Computed values

formula	space group	system	theory	result
La3MgO	Pm-3m	temperature: 1200	PET-MAD, by classical dynamics at 300 K	coefficient of linear thermal expansion (CLTE) at 300 K from MD simulations using a universal machine-learning potential 13.4 ×10⁻⁶ K⁻¹
Li2ZnGe3	P3m1	-	r2SCAN	density 4.84 g/cm³; signed distance to the hull of all other phases (positive above) 38 meV atom⁻¹; crystal binding energy relative to isolated atoms 2.93 eV/atom; N(E_F) 0.16 per eV per atom
NaZn4P3	R-3m	-	r2SCAN	density 4.25 g/cm³; signed distance to the hull of all other phases (positive above) -12 meV atom⁻¹; crystal binding energy relative to isolated atoms 2.53 eV/atom
Ca(OH)2	R-3m	-	HSE06	calculated minimum direct band gap 5.90 eV